First-principles data

Calculations on L12 Fe<sub>3</sub>Ge with SCAN yield a formation energy of -0.16 eV per atom.

Calculations on TiSn<sub>3</sub>S<sub>5</sub>Se<sub>3</sub> (Pm) with MACE-MPA-0+D3(BJ) (machine-learned potential) yield a formation energy of -0.67 eV per atom.

With PET-OMat-S (machine-learned potential), we obtain for Nb<sub>2</sub>Ti<sub>3</sub>N<sub>5</sub> (Immm) a formation energy of -1.44 eV per atom.

With DFT (PBEsol), we obtain for CsSrAl7Ge (P4mm) (remark: doubtful: it includes the strain energy of another functional's geometry) a formation energy of -0.08 eV per atom.

With DFT (PBEsol), we obtain for lanthanum niobate (P-4m2) a formation energy of -2.88 eV per atom.

With PET-OMAD-S (machine-learned potential), we obtain for In<sub>2</sub>GaAs<sub>3</sub> (I-4m2) a formation energy of -0.22 eV per atom.

Calculations on Ni<sub>2</sub>GeSi (P2<sub>1</sub>) with DFT (r2SCAN) (remark: doubtful: it includes the strain energy of another functional's geometry) yield a formation energy of -0.20 eV per atom.

Calculations on HfGe<sub>3</sub>O<sub>8</sub> (I4/mmm) with MACE-MPA-0 (machine-learned potential) yield a formation energy of -1.79 eV per atom.